We ran DD-PBE0 on HSE06 geometries on a copper interstitial next to magnesium substituting for hafnium in monoclinic hafnium dioxide (charge +2, spin 1/2, about C1 symmetry, nucleus: O with 3 Hf at 2.05 to 2.14 Å, 2.64 Å from the atom with the most spin) and found that its isotropic ¹⁷O hyperfine coupling a is -11.1 MHz, its axial ¹⁷O hyperfine coupling b (A∥ = a + 2b) is -14.6 MHz, its quadrupole coupling eQVzz/h of ¹⁷O is -1.30 MHz and its net spin on the atom (in its Voronoi cell) is 0.084 electrons.
We ran HSE06 hybrid DFT on a rhodium interstitial in α-aluminium oxide (charge +2, spin 1/2, about Ci symmetry, nucleus: O with 4 Al at 1.85 to 1.98 Å, 4.67 Å from the atom with the most spin, mean of 2 alike) and found that its isotropic ¹⁷O hyperfine coupling a is -3.54 MHz, its axial ¹⁷O hyperfine coupling b (A∥ = a + 2b) is -0.73 MHz, its quadrupole coupling eQVzz/h of ¹⁷O is 2.28 MHz, its field-gradient asymmetry η is 0.65, its net spin on the atom (in its Voronoi cell) is 0.004 electrons and its net p spin on the atom (in its PAW sphere) is 0.003 electrons.